Simulation summary

formula	space group	case	method	result
KMgSb	P4/nmm	-	r2SCAN+rVV10	formation energy -0.74 eV/atom
[Zn(TiF6)(pyrazine)2]_n	-	-	PBE-D4	free diameter at the neck 3.47 Å; binding of CO2 53.0 kJ/mol; binding of C2H2 54.7 kJ/mol; binding of Xe 33.7 kJ/mol
gamma-In2S3	P-3m1	(0001) surface	r2SCAN+rVV10	ionization energy 7.13 eV
CGeMoTi	P3m1	-	r2SCAN	net magnetic moment 0.00 μB/atom